Simulation summary

compound  system  theory  remark  overall reaction energy per atom removed [eV]
fluorinated monoclinic HfO2(-111) surface at a F coverage of 18.3 nm⁻²  reaction Hf* + 4 F* + HCOOH(g) → Hf vacancy + HfF3(HCOO)(g) + HF(g) at a top Hf atom (originally bonded to 6 F; already out on the surface, 6.3 Å from its lattice site), after surface restructuring, in a cell of 1.31 nm²  rev-vdW-DF2//r2SCAN+rVV10  r2SCAN+rVV10 missed its lab check on which materials etch; the surface has many rebuilt forms, and lower ones may exist; the surface is metastable, as it has a lower form  2.27